DFT results

CuDyOTe (space group P4/nmm)
functional: optPBE-vdW
calculated VBM–CBM gap: 0.00 eV

TiHfGe (space group P4/nmm)
functional: rMS-RPBEl
calculated VBM–CBM gap: 0.00 eV

ordered RbAl0.5Ga0.5S2 (space group Pm), 2 + 2 superlattice
functional: DFT (PBEsol)
mean atomic volume: 31.1 A^3/atom

BaHOCl (space group P63mc)
functional: DFT (PBEsol)
me*: 0.42 m0

ordered Ba0.5Ca0.5Si2 (space group P6/mmm), 1 + 1 superlattice
functional: optPBE-vdW
formation energy: -0.32 eV per atom

Hf2YC3 (space group P-3m1)
functional: DFT (PBEsol)
formation energy: -0.69 eV per atom

Pb2H2O2ClBr (space group P3m1)
functional: DFT (PBEsol)
hole effective mass (harmonic mean over directions): 1.752 m0
G_VRH: 12.15 GPa
Hill Young's modulus EH: 33.28 GPa
elastic constant C11: 57.66 GPa
elastic constant C12: 36.82 GPa
elastic constant C13: 31.05 GPa

ordered W0.5Mo0.5Ru (space group P4/mmm)
functional: DFT (PBEsol)
D(E) averaged from about 0.4 eV below to about 0.4 eV above EF: 0.959 states/eV per atom

PbSnO2 (space group Pmn21), 2 + 2 superlattice
functional: HSE06 hybrid DFT
me*: 0.36 m0

Sr3NBi (space group P63/mmc)
functional: r2SCAN+rVV10
formation energy: -1.10 eV per atom

In2Co (space group I4/mcm)
functional: DFT (PBEsol)
D(E) averaged from about 0.4 eV below to about 0.4 eV above EF: 0.727 states/eV per atom
G_VRH: 46.84 GPa
Hill Young's modulus EH: 108.5 GPa
elastic constant C11: 135.8 GPa
elastic constant C12: 63.44 GPa
elastic constant C13: 10.86 GPa

ordered ScTe0.5Se0.25S0.25 (space group R3m), 1 + 1 superlattice
functional: DFT (PBEsol)
formation energy: -1.55 eV per atom